optB88-vdW gives BAlAs2 [P-3m1] (remark: without LO-TO splitting) a highest optical phonon frequency at Γ of 250 cm⁻¹.